Q: What does r2SCAN give for KSm(SO4)2 [P-1, triclinic]?
A: The me* is 6.40 mₑ.

Task: estimate the r²SCAN+rVV10 result for BaBiAlS4 [P21/m].
Answer: me* 0.86 mₑ

Q: What does r²SCAN+rVV10 give for Nb2SiTe4 [P-1, triclinic]?
A: The me* is 0.43 mₑ.

Task: estimate the r²SCAN+rVV10 result for PbAl2Cl8 [C2/c, monoclinic].
Answer: me* 2.70 mₑ

Task: estimate the r²SCAN+U+rVV10 result for Rb3LiMn2Cl8 [P-3m1].
Answer: me* 0.73 mₑ

Task: estimate the r²SCAN+U result for Rb2Nb6VCl18 [R-3, rhombohedral].
Answer: me* 21.00 mₑ

Q: What does r²SCAN+rVV10 give for Tl5BiS4 [C2/m, monoclinic]?
A: The me* is 0.30 mₑ.

Task: estimate the r²SCAN+rVV10 result for K2AmCl6 [P21/c, monoclinic].
Answer: me* 8.00 mₑ

Q: What does r²SCAN+rVV10 give for FrH2Cl [Pmmn, orthorhombic]?
A: The me* is 0.48 mₑ.

Q: What does r²SCAN+rVV10 give for Fr2ZrBr6 [Fm-3m, cubic]?
A: The me* is 2.10 mₑ.

Task: estimate the r2SCAN result for LiMgInCl6 [P-31c, trigonal].
Answer: me* 0.98 mₑ

Task: estimate the r²SCAN+rVV10 result for ordered Cs0.75K0.25Cl [Cmmm, orthorhombic].
Answer: me* 0.44 mₑ

Task: estimate the r²SCAN+rVV10 result for PtF4 [Cmce, orthorhombic].
Answer: me* 2.10 mₑ

Q: What does r2SCAN give for Li2CdZrF8 [I-4, tetragonal]?
A: The me* is 8.10 mₑ.

Task: estimate the r²SCAN+U result for Sr3Cr2HfO9 [C2, monoclinic].
Answer: me* 20.00 mₑ

Task: estimate the r²SCAN+U result for LiCaMnF6 [C2/c, monoclinic].
Answer: me* 27.00 mₑ

Q: What does r2SCAN give for NaLi4ReO6 [C2/m, monoclinic]?
A: The me* is 2.50 mₑ.

Q: What does r2SCAN give for RbLi2SnF8 [P-1, triclinic]?
A: The me* is 24.00 mₑ.

Task: estimate the r²SCAN+rVV10 result for C10H6N2O4 [P-1, triclinic].
Answer: me* 10.00 mₑ

Task: estimate the r²SCAN+U result for MnGe2O6 [P42/mnm, tetragonal].
Answer: me* 0.76 mₑ

Task: estimate the r2SCAN result for Zr2ON2 [P1].
Answer: me* 0.68 mₑ

Q: What does r2SCAN give for LaBi2O4I [P4/mmm, tetragonal]?
A: The me* is 0.25 mₑ.

Q: What does r2SCAN give for AcBi2O4Br [P4/mmm, tetragonal]?
A: The me* is 0.29 mₑ.

Task: estimate the r²SCAN+rVV10 result for AuNbS3 [P21/m].
Answer: me* 0.56 mₑ